DFT results

Crystal  Symmetry  Case  Theory  Remark  Result
tetragonal BaAuIn2Ge  I4mm, #107  magnesium dopant on an indium site, substituted fraction x = 1/10  r2SCAN+D3(BJ)-ATM+SOC  -  density of states within about 0.4 eV of the Fermi energy 0.329 states/eV per atom
orthorhombic NbWS3Te  Pmm2, #25  antimony dopant on a tungsten site (10-fold site), substituted fraction x = 1/4  optPBE-vdW  -  density of states within about 0.4 eV of the Fermi energy 0.438 states/eV per atom
TaNbV2N4  P-6m2  Ru substituting for Ta, 1 in 4  SCAN+rVV10  -  density of states within about 0.4 eV of the Fermi energy 0.341 states/eV per atom
tetragonal Ti5MoCo4  P4/mmm, #123  -  N12  -  density of states within about 0.4 eV of the Fermi energy 1.149 states/eV per atom
hexagonal Sc3RhAl3Si2  P-62m, #189  -  AM05  -  density of states within about 0.4 eV of the Fermi energy 0.365 states/eV per atom
Ti2In  I4/mmm  Mn substituting for Ti, 1 in 18  HSE06 hybrid DFT  -  density of states within about 0.4 eV of the Fermi energy 0.497 states/eV per atom
trigonal SrLaAg2Ge2  P-3m1, #164  neutral lanthanum vacancy, cell size N_atoms = 24  r2SCAN meta-GGA  -  density of states within about 0.4 eV of the Fermi energy 0.511 states/eV per atom
hexagonal ZrNb3N4  P-6m2, #187  -  DFT-LDA  -  density of states within about 0.4 eV of the Fermi energy 0.271 states/eV per atom
NiSn2  Fm-3m  neutral Sn vacancy, 24-atom cell  r2SCAN+rVV10  doubtful  density of states within about 0.4 eV of the Fermi energy 0.404 states/eV per atom
monoclinic Sr2LiAg3Al2Se8  P2, #3  -  r2SCAN meta-GGA  -  density of states within about 0.4 eV of the Fermi energy 0.282 states/eV per atom
hexagonal Ba2Zn2GeSn  P-6m2, #187  -  HSE12s  -  density of states within about 0.4 eV of the Fermi energy 0.225 states/eV per atom
triclinic Ir4SeO7  P1, #1  intermediate pair  DFT (PBEsol)  -  density of states within about 0.4 eV of the Fermi energy 0.498 states/eV per atom; E_int of the pair (< 0 for attraction) -0.834 eV
cubic LaAg4Zn  F-43m, #216  gold dopant on a silver site, substituted fraction x = 1/16  r2SCAN meta-GGA  -  density of states within about 0.4 eV of the Fermi energy 0.443 states/eV per atom
Ni8AgCu3Sn4  P4/mmm  Ga substituting for Sn (next to 4 Ag, 2 Cu and 8 Ni), 1 in 8  HISS  -  density of states within about 0.4 eV of the Fermi energy 0.335 states/eV per atom
monoclinic La6P5S  C2/m, #12  neutral phosphorus vacancy (site 2 of 3), cell size N_atoms = 36  SG4  -  density of states within about 0.4 eV of the Fermi energy 0.348 states/eV per atom
trigonal BaRuPtO6  P312, #149  neutral copper interstitial defect, cell size N_atoms = 27  BEEF-vdW  -  density of states within about 0.4 eV of the Fermi energy 0.416 states/eV per atom; electron spin polarization in an energy window around EF 20.64 %; cell spin magnetic moment 6.992 μ_B; largest local spin magnetic moment μ_spin 1.567 μ_B
monoclinic NbMoW12Al2  C2/m, #12  -  HSE06 hybrid DFT  -  density of states within about 0.4 eV of the Fermi energy 0.436 states/eV per atom; excess enthalpy over a mechanical mixture of R-3m MoW6Al and R-3m NbW6Al -0.700 meV atom⁻¹
beta-W-type Nb3In  -  gold dopant on an indium site, 6.25% Au substitution  HSE06 hybrid DFT  -  density of states within about 0.4 eV of the Fermi energy 0.969 states/eV per atom
orthorhombic La2PdCu3As4  C222, #21  gold dopant on a copper site (4-fold site), substituted fraction x = 1/9  DFT (PBEsol)  -  density of states within about 0.4 eV of the Fermi energy 0.321 states/eV per atom
tetragonal SrCa2Au  P4/mmm, #123  lithium dopant on a gold site, substituted fraction x = 1/8  r2SCAN meta-GGA  -  density of states within about 0.4 eV of the Fermi energy 0.868 states/eV per atom
rock-salt InP  Fm-3m  W substituting for In, 6.25% W  SOGGA  -  density of states within about 0.4 eV of the Fermi energy 0.410 states/eV per atom
hexagonal Ta2RuAl3  P6_3/mmc, #194  neutral tantalum on the ruthenium site, cell size N_atoms = 36  rev-vdW-DF2  -  density of states within about 0.4 eV of the Fermi energy 0.649 states/eV per atom
hexagonal Zr5GeSb3  P6_3/mcm, #193  gallium dopant on a germanium site, substituted fraction x = 1/4  HSE06 hybrid DFT  -  density of states within about 0.4 eV of the Fermi energy 0.364 states/eV per atom
rhombohedral Ag4Sn2Se5  R-3m, #166  -  DFT (PBEsol)  -  density of states within about 0.4 eV of the Fermi energy 0.438 states/eV per atom; Hill shear modulus 11.05 GPa; isotropic Young's modulus in the Voigt–Reuss–Hill (VRH) scheme 31.21 GPa; elastic tensor component C11 72.56 GPa; elastic tensor component C12 51.30 GPa; elastic tensor component C13 49.95 GPa